Ba-122 (Ba122), (1 0 1) facet, 3.8 Å film / PBE (remark: doubtful) / mean distance to the nearest neighbour: 2.475 Å / distance between the film's outermost nuclei: 3.107 Å / shortest distance between two atoms: 2.273 Å